Calculated properties

Ru(0001), with a quarter layer of O in hcp hollows (2×2), surface Ru atom (bonded to O and 9 Ru, and to Cl of the adsorbate; 1.1 Å below the adsorbate-free surface's top heavy atom; one of 3 alike) beside reacted ClF3 (split into Cl (on Ru) and 3 × F (on Ru)), coverage 0.99 per nm² / r2SCAN on r2SCAN+rVV10 geometries (remark: other products may be lower) / ground-state partial charge on Ru from Bader analysis: 0.38 e / QTAIM charge of Ru in the presence of the core hole, including the hole's charge: 0.05 e